1. the gas-phase dissociative ionization e⁻ + HfBr3 → HfBr2 + Br⁺ + 2 e⁻: PBE0-D3(BJ)//ωB97X-D3(BJ) (remark: not checked against measurements) thermochemical threshold at 0 K 16.31 eV
2. α-quartz SiO2(0001) (9.7 geminal silanols per nm²) with adsorbed NH3, intact molecule, surface coverage 0.70 nm^-2: ωB97M-V//r²SCAN+rVV10 (remark: the same calculation in r2SCAN+rVV10 missed its lab check) energy of adsorption, negative when adsorption is favorable -0.48 eV
3. polar Pca2₁ phase of ZrO2 with 6.25 cat.% In and 6.25 cat.% Nb, at zero stress, one Zr28In2Nb2O64 SQS realization, spatially uniform switching, roles of polar and spacer layers exchanged: DFT-r2SCAN (remark: not checked against measurements) energy of the switched state relative to the initial state, with the dopant sites unchanged 1.6 meV per formula unit, half the switched polarization along c 51.3 μC cm⁻²
4. gaseous ScCp2(SiH3): PBE0-D3(BJ) permanent dipole moment 4.33 D, E(HOMO) -5.90 eV, computed E_gap (HOMO-LUMO) 4.16 eV, vibrational zero-point energy 504.0 kJ/mol, standard entropy S° at 298 K 485 J/(mol K), harmonic frequency of the strongest IR band 2103 1/cm
5. single W atom on freestanding 1T-PtS2 monolayer with two S vacancies at nearest sites on opposite faces: RPBE on r²SCAN+rVV10 geometries (remark: not checked against measurements; the empty opening is metastable; a trap on the path costs more to leave) through-sheet diffusion barrier from where the atom lands 0.14 eV
6. clean (110) surface of tungsten, reaction hexyne → C6H9* + H* (by C-H scission; hexyne = 3-hexyne), 1.13 nm² surface unit cell: r²SCAN+rVV10 Bader charge of the reacting W atom at the transition state 0.47 e, Bader charge of the reacting C atom at the transition state -0.07 e, Bader charge of the reacting H atom at the transition state -0.21 e
7. slab model of the orthorhombic Pca21 ZrO2 (111) surface (free-standing, 2 cation layers), polar c axis, 46 Å² surface cell with 4 H2O adsorbed per face and 1 H⁺ moved from the P+ face to the P− face: r²SCAN+rVV10 (remark: not checked against measurements) average metal–oxygen bond distance for O bonded to 3 cations at the positively poled surface 2.14 Å, avg. Bader charge of O (CN = 3, +P surface) -1.32 e, average metal–oxygen bond distance for O bonded to 4 cations at the positively poled surface 2.17 Å, avg. Bader charge of O (CN = 4, +P surface) -1.34 e, average bond length of OH coordinated to 1 cation on the positively polarized surface 2.12 Å, average Bader charge of OH coordinated to 1 cation on the positively polarized surface -0.68 e
8. HF-mediated hydrolytic cleavage of the Si–F bond of Si(OH)F2-F in water, explicit solvation by 3 further H2O, 1 mol dm⁻³ etchant, by an associative mechanism: B3LYP-D4/C-PCM (remark: this method missed its lab check) rise in G at 25 °C evaluated between the same two points as the ωB97M-V barrier 48.0 kJ/mol
9. electron-attachment-induced fragmentation of vapor-phase CHBr2 into CBr2⁻ and neutral H: ωB97M-V//ωB97X-D3(BJ) (remark: not checked against measurements) thermochemical threshold at 0 K 1.84 eV
10. pristine monoclinic HfO2(-111), F atom (bonded to S; one of 5 alike) of intact adsorbed SF6, coverage 0.76 × 10¹⁴ cm⁻²: HSE06 ΔSCF on r²SCAN+rVV10 geometries (remark: not checked against measurements; less sure, as electrons probably drifted into a level that the hole pulls down) F 1s BE shift (reference: F attached to S in SF6 vapor) -0.31 eV
11. a regular Zr-O bond near the interface of amorphous ZrO2 on amorphous SiO2, 2.1 Å into the amorphous ZrO2 from interface 1, total charge 0, reaction: Zr-O + H2O → Zr-OH + H-O: r²SCAN + transition-state theory with a kT/h prefactor (remark: one path at one site in one model; the bonds that change differ from those named; an end point may not be fully relaxed; may include a change elsewhere in the stack; more than one step, with one saddle converged; not checked against measurements) base-10 logarithm of the zero-point-corrected forward rate in s⁻¹ at 125 °C -9.1, base-10 logarithm of the zero-point-corrected forward rate in s⁻¹ at 400 °C 0.1
12. gas-phase reaction SnH2Et2 → SnH2Et + Et: a collision-limit estimate on ωB97M(2)//PBE0-D3(BJ) (remark: not checked against measurements) upper-bound log10 k(p→∞) at 200 °C, with k in s⁻¹ -10.4, upper-bound log10 k(p→∞) at 300 °C, with k in s⁻¹ -5.1, upper-bound log10 k(p→∞) at 400 °C, with k in s⁻¹ -1.4